Simulation summary

Formula	Case	Functional	E_vac − EF [eV]
AuSn	(110) film, about 15 Å thick, with Ag for the outermost Au	PBEsol	4.19